Computed values

PBEsol on rescaled r²SCAN geometries gives interstitial C in rhenium (Re) [No. 194] (in 1 bar CH<sub>4</sub> + 1 bar H<sub>2</sub>, provided no compound precipitates) (remark: the same calculation in r2SCAN missed its lab check on heats of solution; beyond the dilute limit, so only a formal value) a log10 of the solubility in C atoms per host atom (800 °C) of 0.0.